DFT results

crystal; symmetry; system; functional; remark; result
amorphous In-Ga oxide (In:Ga = 1:2); -; "O atom (neighbours Ga at 1.91 Å (which has 4 O), Ga at 1.92 Å (5 O), In at 2.18 Å (6 O); 3.41 Å from the defect) at an O vacancy (charge +2; the missing O was bonded to 4 In; nearest metals In at 2.0 Å, In at 2.2 Å, In at 2.5 Å, Ga at 3.2 Å and In at 3.5 Å)"; LAK ΔSCF on r2SCAN geometries; "not checked against measurements; a learned potential made the glass; includes a lasting rearrangement of the glass; without the cell's charged background, about 0.2 eV higher per unit of positive charge"; O 1s core-level binding energy shift relative to the O average in the defect-free film 0.97 eV
dissociative electron attachment to gas-phase IrCl2 yielding IrCl⁻ + Cl; -; -; r2SCAN-D4//ωB97X-D3(BJ); "not checked against measurements; a ground state's spin is unsure"; thermochemical threshold at 0 K 2.24 eV
reaction HI* + Br* → HBr* + I* on W(110); -; -; non-spin-polarized r2SCAN+rVV10//rev-vdW-DF2 in VASP; "the same calculation in rev-vdW-DF2 missed its lab check; these minima needn't be the lowest"; "forward activation energy from the local minimum immediately preceding the transition state 0.219 eV; reverse activation energy relative to the adjacent product-side local minimum 0.089 eV"
diamond cubic silicon; Fd-3m; As-vacancy complex (As(Si)–V(Si)), lowest-energy structure on the migration pathway; PBEsol; "a rival form or path lies close; the same calculation in r2SCAN missed its lab check"; "minimum principal component of the elastic dipole tensor for q = 0 (positive = expansive) -22.8 eV; middle principal value of the elastic dipole tensor P_ij at q = 0 (positive = expands the crystal) -9.3 eV; largest principal value of the elastic dipole tensor in charge state 0 (positive for lattice expansion) -2.1 eV"
amorphous InGaO_x (In/Ga = 1/1); -; In atom (bonded to 6 O at 2.00 to 2.40 Å), quenched sample no. 4, free of defects; LAK on r2SCAN geometries; "such values missed their lab check, which had only other elements; a learned potential made the glass"; ¹¹⁵In quadrupolar coupling constant C_Q -382 MHz
Si2N2O; Cmc21; vacancy of Si, net spin 1 μB at charge -1 and 0 μB at charge -2, in a metastable form at charge -1; HISS + one-dimensional multiphonon theory with HSE06 coupling; "one charge is never the lowest (negative U); from an extrapolated curve; other routes probably dominate; such values missed their lab check badly, and real capture can be far faster"; σ_p (direct multiphonon, 300 K, q = -2) 1.4e-18 cm²
gaseous Pt(allyl)2; -; name: bis(allyl)platinum; r2SCAN-D4//ωB97X-D3(BJ); "not checked against measurements; the ion is at best metastable"; "adiabatic electron affinity (rearranged anion) -0.14 eV; vertical detachment energy (VDE) of the structurally rearranged anion 0.39 eV"
clean rutile TiO2(110) surface; -; etch step Cl2(g) → Cl (on 1 O) + Cl (on 1 Ti) (Cl2 breaking its Cl-Cl bond), 1.15 nm² surface cell; HSE06-D3(BJ)//r2SCAN+rVV10; "not checked against measurements; sensitive to the slab's thickness"; "intrinsic activation energy (relative to the adsorbed reactant) 0.85 eV; transition-state energy relative to the separated reactants 0.25 eV; reverse barrier 1.02 eV; effective barrier, defined as the largest rise from any state to a later state 0.85 eV"
self-trapped holes (a peroxide at charge +2) in amorphous InGaZnO4 of low density (4.75 g/cm³); -; on atoms within a few Å of an O site at the top of the valence band, originally bonded to Zn at 1.85 Å, Zn at 1.91 Å, In at 2.08 Å; HISS; "a learned potential made the glass; not checked against measurements, and a related check on crystals missed; one site in one model; includes a lasting rearrangement of the glass"; "E_c − ε(+2/0) 2.48 eV; ε(+2/0) − E_v 1.12 eV"
AlCl2(a) → AlCl(a) + Cl(a) on the Al-terminated (100) face of RuAl; -; -; RPBE//rev-vdW-DF2; -; activation barrier relative to the adsorbed reactant 0.41 eV
amorphous HfO2 with 6.7 OH per nm²; -; "reaction [C4H7O2]* + HfCp(NMe2)3 → NMe2* + [C4H7O2]Hf(C5H5)(NMe2)2* (HfCp(NMe2)3 = (cyclopentadienyl)tris(dimethylamido)hafnium) at a full inhibitor layer of butanoic acid (bound by nPrCOOH + OH* → C4H7O2* + H2O; 5.0 per nm²), less one molecule per cell,, 1.19 nm² cell, gas at 10 Pa"; transition-state theory on HSE06-D3(BJ)//r2SCAN+rVV10; "not checked against measurements; from a constrained structure, not a true saddle; one patch of a glass that a learned potential made; with estimated vibrations"; log10 of the forward rate constant from the adsorbed state (s⁻¹) at 250 °C -30.5
amorphous SiO2 with 4.1 OH/nm²; -; "reaction C2H6ClOSi* + H* → C2H7ClOSi at a full inhibitor layer of dichlorodimethylsilane (bound by SiMe2Cl2 + H* → SiC2H6Cl* + HCl; 2.8 per nm²), 1.45 nm² supercell"; transition-state theory on r2SCAN+rVV10; "this method missed its lab check on layers' densities and losses; one patch of a glass that a learned potential made; the slab has a lower form"; log10 of the rate coefficient for desorption of the gaseous product in s⁻¹ at 250 °C 12.4